DFT results

| formula | symmetry | theory | result |
|---|---|---|---|
| WCoRuIr | Pmmm | DFT (r2SCAN) | states at Fermi level with spin-orbit coupling 0.49 per eV per atom; cohesive energy with spin-orbit coupling 6.27 eV/atom |
| Y3ZnTe2 | Immm | r²SCAN+rVV10 | states at Fermi level with spin-orbit coupling 0.49 per eV per atom |
| monoclinic La3NPSb | P21/m, No. 11 | r²SCAN+rVV10 | states at Fermi level with spin-orbit coupling 0.016 per eV per atom |
| monoclinic Al3Ga2Hf2 | C2/m, No. 12 | DFT (r2SCAN) | states at Fermi level with spin-orbit coupling 0.25 per eV per atom |